DFT results

Formula  Symmetry  System  Theory  Result
Hf₂ZnMgO₆  R3, no. 146  -  PBE  density 7.588 g/cm³; lattice constant a 5.371 Å
CuCoNb  Imma, no. 74  (001) plane strained biaxially by +1.6%, remaining dimensions unchanged  PBEsol  mean distance to the nearest neighbour 2.525 Å; shortest distance from Cu to its first shell of neighbours 2.377 Å; longest distance from Cu to its first shell of neighbours 2.404 Å
NiCoO₂  R-3m, no. 166  +1.2% (11-20) biaxial strain  PBE  volume 9.4 Å³/atom
Zn₃MgO₄  P3m1, no. 156  -0.5% (0001) biaxial strain  PBE  energy relative to the unstrained cell 0.454 meV/atom; mean in-plane stress, positive in tension -1.040 GPa
SnPbBr₄  -  atomically thin sheet  HSE06@PBE  theoretical band gap 2.99 eV
ZrHf₃O₈  P1, no. 1  -  SevenNet-l3i5 (machine-learned potential)  energy of formation -3.50 eV/atom
CsBiF6  R-3  -1% biaxial strain in the (0001) plane  PBE  energy relative to the unstrained cell 0.876 meV/atom; mean in-plane stress, positive in tension -0.254 GPa
HgZnSiSe2S2  P-4  +1.5% biaxial strain in the (110) plane  PBE0  theoretical smallest direct gap 2.971 eV